DFT results

C15 ScNi2 | optB86b-vdW | spin moment of Sc 0.00 μB | spin moment of Ni 0.00 μB
hcp Sc | AM05 | spin moment of Sc 0.00 μB